According to PBEsol, VNbRbCsN4 (F-43m) has a Hill-averaged Poisson ratio of 0.357, an aggregate compressional wave velocity VP of 5.808 km/s, a transverse wave speed cT in a polycrystalline solid of 2.736 km/s and a Debye temperature from elastic constants of 340.5 K.
According to PBEsol, Ti4CoAl3 (Cm) has an electronic DOS in a window of about ±0.4 eV centered on the Fermi energy of 0.955 states/eV per atom.
At the HSE06 level, a (11-20) film of HgBiAs (about 8 Å thick) shows a theoretical lowest direct bandgap of 1.176 eV.
According to r2SCAN50, a Bi-on-Ti substitution in Ti2MgO5 (C2/c) (1 in 12) has a theoretical E_LUMO − E_HOMO of 3.925 eV, a total magnetization of the cell of 1 Bohr magnetons and a largest on-site spin moment of 0.198 Bohr magnetons.
According to r2SCAN, W substituting for Mo (site 2 of 3) in NbVMo6 (P4/mmm) (1 in 24) has an a of 4.450 Å, a cell length c of 6.297 Å, an average nearest-neighbor distance at the 8-coordinate dopant site of 2.744 Å and a change in average atomic volume of 0.045 %.
At the BEEF-vdW level, LaGa2Ge2 (P-3m1) shows an electronic DOS in a window of about ±0.2 eV centered on the Fermi energy of 0.385 states/eV per atom.
According to HISS+SOC, a slab model of the (001) surface of AgIrMoW (about 10 Å thick (on the ordered crystal's own axes), with Ta for the outermost Mo) has an electron work function of 3.58 eV.
At the r2SCAN+SOC level, a BiMgCa(100) slab (I4/mmm) (6.8 Å film) shows an electron work function of 3.52 eV.